DFT results

crystal, space group, system, method, remark, result
D019 Co₃Pt, -, "v_Co×, 24 atoms/cell", PBEsol, -, D(E) averaged from about 0.4 eV below to about 0.4 eV above E_F 0.934 states/eV per atom; spin polarisation of the electronic states near the Fermi level -50.02 %; total spin moment m_s of the cell 31.85 μ_B; maximum local spin moment 1.851 μ_B
HfZrS₂Se₂, "P2₁/m, No. 11", "isolated sheet, 2 ML", rVV10, -, cleavage energy E_cl 0.38 J/m^2
Zr2TaSe2S3Te, Cm, -, MACE-MPA-0 (machine-learned potential), doubtful: it includes the strain energy of another functional's geometry, heat of formation -1.17 eV/atom
(001) CaMgF₄ surface, "C2/c, No. 15", 7.8 Å thin film, HISS, -, calculated lowest direct bandgap 9.014 eV
Ca₂AgIn, -, "(100) surface slab, approximately 10 Å thick, {110} in cubic notation", PBEsol, -, vacuum work function 3.14 eV
Mo₂Ru₃Co₃, "Amm2, No. 38", "v_Mo× (site 1 of 2), 32-atom supercell, elemental reference states", HSE06, doubtful: it includes the strain energy of another functional's geometry, E_f 4.21 eV
BaAl4O7, P63/m, -, MACE-MPA-0 (machine-learned potential), -, bulk elastic modulus 148 GPa
Au₃In, "Fmmm, No. 69", -, r²SCAN, -, cell length a 6.073 Å; b 6.067 Å; c 16.00 Å; ρ_calc 15.90 g/cm^3; mean nearest-neighbour (NN) spacing 2.908 Å; average bond length from Au to its 12 closest atoms 2.968 Å